Simulation summary

SnAl<sub>2</sub>MgAs<sub>4</sub> [I-4, no. 82] | r2SCAN | G 34 GPa | modulus of elasticity in tension 87 GPa
RbCuSe [Pnma] | r2SCAN+rVV10 | G 9 GPa | modulus of elasticity in tension 23 GPa
Co<sub>12</sub>Fe<sub>7</sub>Si<sub>5</sub> [C2/m, no. 12] | r2SCAN | G 123 GPa | modulus of elasticity in tension 310 GPa
BIT [P-1, no. 2] | PBEsol | G 53 GPa | modulus of elasticity in tension 138 GPa